Hf0.25V0.75N in Fm-3m, random alloy; DFT-r2SCAN; mean abs. μ_spin in V spheres 1.25 μ_B
Ca₀.₁₂₅Sr₀.₈₇₅V₃O₇ in Pnma, no. 62, random alloy; r²SCAN+U; mean abs. μ_spin in V spheres 0.70 μ_B
V₀.₃₆₇Hg₀.₆₃₃Se in F4̄3m, no. 216, random alloy; r²SCAN+rVV10; mean abs. μ_spin in V spheres 2.30 μ_B
BaZr₀.₂₅Mo₀.₇₅O₃ in P4/mmm, no. 123, random alloy; r²SCAN+U; mean abs. μ_spin in Mo spheres 1.05 μ_B